NiZr₄P (P4/mcc), r2SCAN structure
functional: LAK + Boltzmann transport with a constant mean free path
remark: the same calculation in r2SCAN missed its lab check
ordinary weak-field Hall coefficient at 295 K (negative if electron-like) (field along a): 4.02 ×10⁻¹⁰ m³/C
ordinary weak-field Hall coefficient at 295 K (negative if electron-like) (field along c): -6.65 ×10⁻¹⁰ m³/C
ordinary weak-field Hall coefficient at 295 K (negative if electron-like) (averaged over directions): 0.463 ×10⁻¹⁰ m³/C

SF₆ adsorbate on a clean TiO₂(101) substrate (anatase phase), coverage 0.86 per nm², intact
functional: RPBE-D3//r2SCAN+rVV10
remark: not checked against measurements
adsorption energy (negative if bound): -0.20 eV

amorphous In-Ga-Zn oxide (In:Ga:Zn = 3:1:2), O atom (neighbours Ga at 1.87 Å (which has 4 O), Zn at 1.97 Å (4 O), In at 2.13 Å (5 O)), defect-free, quenched sample 5
functional: LAK ΔSCF on r2SCAN geometries
remark: not checked against measurements; a learned potential made the glass
core-level O 1s binding-energy shift (relative to its element's mean in the defect-free film): -0.15 eV

NiSi (nickel monosilicide) (Pnma), MnP-type structure, axes b < a < c, in tension along [011], other stresses relaxed
functional: GGA-PBEsol
remark: not well converged with the k-mesh, so an early peak may not be real
true tensile stress (at 8.8% tensile strain): 9.88 GPa
true tensile stress (at 9.4% tensile strain): 9.79 GPa
true tensile stress (at 10% tensile strain): 9.53 GPa

the reaction Cu(acac)2* → Cu(CH3C(O)CHC(CH2)O)(acac)* + H* on Al-terminated θ-CuAl2(001) precovered with 1.6 acac per nm², 1.83 nm² cell, acac: acetylacetonate
functional: harmonic transition-state theory on r2SCAN+rVV10//rev-vdW-DF2
remark: the same calculation in rev-vdW-DF2 missed its lab check on clean surfaces' barriers; the surface itself rearranges; the layer rearranges into a higher form than its reference, and a lower one may exist; it may split as it lands; may be too fast, as any rise to the separated fragments isn't counted
log10 of the forward rate constant in s⁻¹ (200 °C): 1.5
log10 of the forward rate constant in s⁻¹ (300 °C): 3.4
log10 of the forward rate constant in s⁻¹ (400 °C): 4.7

180° ferroelectric domain wall parallel to (010) in the polar orthorhombic (Pca2_1) phase of Hf₀.₅Zr₀.₅O₂, with the tetragonal pattern reversed and the polar layers shifted by half a cell, cations ordered in planes that alternate along c, at -2% biaxial strain across the polar axis
functional: r2SCAN+rVV10
mean bond length of Hf (inside a domain): 2.126 Å
mean bond length of Zr (inside a domain): 2.142 Å
mean bond length of Hf (at the wall): 2.126 Å
mean bond length of Zr (at the wall): 2.143 Å
mean bond length of Hf (at the moving wall's transition state): 2.204 Å
mean bond length of Zr (at the moving wall's transition state): 2.212 Å

amorphous InGaZnO4 (cooled at 3 K/ps), In atom (with a share of the trapped electrons; neighbours O at 2.14, 2.22 and 2.39 Å; nearest metal Ga at 3.22 Å; 4.11 Å from the defect) at interstitial H (charge -1; as a hydroxyl; nearest metals Ga at 2.3 Å, Ga at 2.5 Å, In at 2.7 Å, In at 2.9 Å and Ga at 2.9 Å)
functional: LAK ΔSCF on r2SCAN geometries
remark: not checked against measurements; a learned potential made the glass; it may ionize in a larger cell; metals trap two of the electrons, and in HSE06 such forms are almost never as stable as charge +1; includes a lasting rearrangement of the glass; without the cell's charged background, about 0.2 eV higher per unit of positive charge
core-level In 3d binding-energy shift (relative to its element's mean in the defect-free film): -0.95 eV

reaction cyclo[CCHCHCHCH]* → cyclo[CCCHCHCH]* + H* on Al-terminated γ-TiAl(110)
functional: optB88-vdW//rev-vdW-DF2
remark: not checked against measurements
reaction energy (each species adsorbed separately): -1.06 eV